Calculated properties

Crystal  Space group  System  Theory  Remark  Calculated smallest direct gap [eV]  experiment
In₂AlP₃  I4̄m2  -  revPBE+D3(BJ)  -  1.423  -
ordered Sc₀.₇₅Al₀.₂₅N  P6̄m2  -  r²SCANh  -  2.832  -
HfSiC₂  P4̄m2  +2% (001) biaxial strain  r2SCAN  doubtful: the gap is so narrow that the bands may be crossed or inverted  0.228  -
matlockite-type BaFI  P4/nmm  -  HSE06@PBE  -  4.812  -
alpha-B  R-3m  -  PBE+D3  -  1.778  B (amorphous): smallest direct gap 1.38 eV (film, from spectral dependence of imaginary permittivity, optical constants)
beta-NaN₃  -  at 10 GPa  GW (G₀W₀@PBE)  -  7.795  -
AlAs  -  uniaxial ε_[001] = +1%, ε⊥ = 0  GW (G₀W₀@PBE)  -  2.856  unstrained AlAs (zincblende, F-43m): smallest direct gap 3.0 eV
CaGaGeH  P3m1  -  LDA  -  0.888  -
ordered Mg₀.₅Hg₀.₅S  P4̄m2  (001) biaxial strain, ε∥ = +2%, ε⊥ = 0  HSE06@PBE  -  2.017  -
CdPtF6  R-3  -  PBE0@PBE  -  5.144  -
6H-SiC  P6₃mc  ε_[0001] = +3%, uniaxial  LDA  -  3.024  unstrained SiC (3C, F-43m): smallest direct gap 6.0 eV (298 K)
NaLi₂Sb  Fm3̄m  at 7.5 GPa  r²SCAN0  -  4.153  -
CdTe  -  -  GW (G₀W₀@PBE)  -  1.447  band gap 1.5 eV (sphalerite, at Γ)
B2 CsCl  -  -  PBEsol0  -  7.275  band gap 8.3 eV
half-Heusler ScAuSn  -  at 1.5 GPa  HSEsol  -  1.842  -
La₂O₂Se  P3̄m1  ε_[0001] = +1.5%, uniaxial  PBEsol  -  2.361  -